Computed values

[r2SCAN] melt-quenched amorphous Sn0.42Ga0.31In0.27O1.71 (remark: a learned potential made the glass): static dielectric constant = 14.2
[r2SCAN] amorphous Hf52Ba32Al16 oxide (remark: a learned potential made the glass): static dielectric constant = 13.9
[r2SCAN+rVV10] melt-quenched amorphous Ag0.05Ge0.36Te0.59 (remark: a learned potential made the glass): mass density ρ_m = 5.607 g/cm³, Young's modulus = 25.2 GPa, mean coordination = 3.04, average distance between bonded atoms = 2.740 Å, E_form = 0.0612 eV per atom
[r2SCAN] melt-quenched amorphous Hf0.73Si0.22Ta0.05O2.025 (remark: a learned potential made the glass): static dielectric constant = 15.4
[r2SCAN+rVV10] amorphous SiBaOx (Si:Ba = 65:35) (remark: a learned potential made the glass): mass density ρ_m = 3.682 g/cm³, Young's modulus = 55.1 GPa, mean coordination of the cations = 5.26, average distance between bonded atoms = 2.227 Å, E_form = -3.13 eV per atom
[r2SCAN+rVV10] melt-quenched amorphous Ti0.51Ta0.24Te0.25O2.12 (remark: a learned potential made the glass): mass density ρ_m = 5.508 g/cm³, Young's modulus = 94.6 GPa, mean coordination of the cations = 5.27, average distance between bonded atoms = 1.946 Å, E_form = -2.70 eV per atom
[r2SCAN with HSE06's shift] melt-quenched amorphous silicon magnesium oxynitride (Mg/(Si+Mg) = 0.08, N/(N+O) = 0.2) (remark: a learned potential made the glass): theoretical Tauc optical gap = 6.10 eV, RI at 633 nm = 1.619
[r2SCAN with HSE06's shift] melt-quenched amorphous As0.4Te0.42Se0.18 (remark: a learned potential made the glass): RI at 1550 nm = 3.649
[r2SCAN] melt-quenched amorphous In0.7Si0.3O1.65 (remark: a learned potential made the glass): static dielectric constant = 11.6
[r2SCAN with HSE06's shift] melt-quenched amorphous Zr0.67Ge0.05Te0.28O2 (remark: a learned potential made the glass): theoretical Tauc optical gap = 4.25 eV, RI at 633 nm = 2.136
[r2SCAN+rVV10] melt-quenched amorphous Si0.78Ca0.13P0.09O1.92 (remark: a learned potential made the glass): mass density ρ_m = 2.415 g/cm³, Young's modulus = 63.7 GPa, mean coordination of the cations = 4.23, average distance between bonded atoms = 1.742 Å, E_form = -2.96 eV per atom
[r2SCAN] melt-quenched amorphous Ge0.13Se0.87 (remark: a learned potential made the glass): static dielectric constant = 7.64
[r2SCAN with HSE06's shift] melt-quenched amorphous Zr0.52Sr0.33Si0.15O1.67 (remark: a learned potential made the glass): theoretical Tauc optical gap = 5.50 eV, RI at 633 nm = 1.904
[r2SCAN with HSE06's shift] melt-quenched amorphous silicon boron aluminum oxynitride (B/(Si+B+Al) = 0.24, Al/(Si+B+Al) = 0.07, N/(N+O) = 0.23) (remark: a learned potential made the glass): theoretical Tauc optical gap = 5.52 eV, RI at 633 nm = 1.571
[r2SCAN] melt-quenched amorphous zirconium aluminum oxynitride (Al/(Zr+Al) = 0.18, N/(N+O) = 0.32) (remark: a learned potential made the glass): static dielectric constant = 24.3
[r2SCAN with HSE06's shift] melt-quenched amorphous Ta0.61Ti0.26La0.13O2.24 (remark: a learned potential made the glass): theoretical Tauc optical gap = 4.40 eV, RI at 633 nm = 2.157
[r2SCAN with HSE06's shift] amorphous hafnium tantalum yttrium oxide (Ta/(Hf+Ta+Y) = 0.11, Y/(Hf+Ta+Y) = 0.07) (remark: a learned potential made the glass): theoretical Tauc optical gap = 5.15 eV, RI at 633 nm = 2.080
[r2SCAN with HSE06's shift] melt-quenched amorphous silicon-nitrogen (70 at.% Si and 30 at.% N, mass density 2.555 g cm⁻³) (remark: a learned potential made the glass; this method failed a lab check: refractive index): RI at 633 nm = 3.445
[r2SCAN with HSE06's shift] melt-quenched amorphous Al0.51Ca0.49O1.255 (remark: a learned potential made the glass): theoretical Tauc optical gap = 5.35 eV, RI at 633 nm = 1.704
[r2SCAN with HSE06's shift] melt-quenched amorphous Zn0.53Al0.24In0.23O1.235 (remark: a learned potential made the glass): RI at 633 nm = 1.957
[r2SCAN] amorphous Si88Al12 oxynitride with 79% N (remark: a learned potential made the glass): static dielectric constant = 8.01
[r2SCAN] melt-quenched amorphous Al0.66La0.22Y0.12O1.5 (remark: a learned potential made the glass): static dielectric constant = 12.3
[r2SCAN with HSE06's shift] melt-quenched amorphous Sn0.56In0.39Si0.05O1.805 (remark: a learned potential made the glass): RI at 633 nm = 2.066
[r2SCAN+rVV10] amorphous Al52Si25P23 oxide (remark: a learned potential made the glass): mass density ρ_m = 2.574 g/cm³, Young's modulus = 85.2 GPa, mean coordination of the cations = 4.17, average distance between bonded atoms = 1.689 Å, E_form = -2.93 eV per atom
[r2SCAN] melt-quenched amorphous Hf0.52Zr0.31La0.17O1.915 (remark: a learned potential made the glass): static dielectric constant = 20.6
[r2SCAN+rVV10] melt-quenched amorphous Zn0.57Sn0.25Ga0.18O1.34 (remark: a learned potential made the glass): mass density ρ_m = 5.978 g/cm³, Young's modulus = 107 GPa, mean coordination of the cations = 4.80, average distance between bonded atoms = 2.002 Å, E_form = -1.72 eV per atom
[r2SCAN with HSE06's shift] melt-quenched amorphous silicon boron oxynitride (B/(Si+B) = 0.3, N/(N+O) = 0.52) (remark: a learned potential made the glass): theoretical Tauc optical gap = 4.76 eV, RI at 633 nm = 1.733
[r2SCAN] melt-quenched amorphous hafnium magnesium oxynitride (Mg/(Hf+Mg) = 0.16, N/(N+O) = 0.49) (remark: a learned potential made the glass): static dielectric constant = 24.9
[r2SCAN with HSE06's shift] melt-quenched amorphous Si0.5B0.44Al0.06O1.75 (remark: a learned potential made the glass): theoretical Tauc optical gap = 8.08 eV, RI at 633 nm = 1.467
[r2SCAN+rVV10] melt-quenched amorphous Ga0.45Al0.27Zn0.18Si0.1O1.46 (remark: a learned potential made the glass): mass density ρ_m = 4.342 g/cm³, Young's modulus = 108 GPa, mean coordination of the cations = 4.40, average distance between bonded atoms = 1.858 Å, E_form = -2.38 eV per atom
[r2SCAN+rVV10] melt-quenched amorphous Ta0.8Nb0.13Ti0.07O2.46 (remark: a learned potential made the glass): mass density ρ_m = 6.804 g/cm³, Young's modulus = 87.1 GPa, mean coordination of the cations = 5.58, average distance between bonded atoms = 1.952 Å, E_form = -3.01 eV per atom
[r2SCAN with HSE06's shift] amorphous In65Zn25Hf10 oxide (remark: a learned potential made the glass): RI at 633 nm = 2.114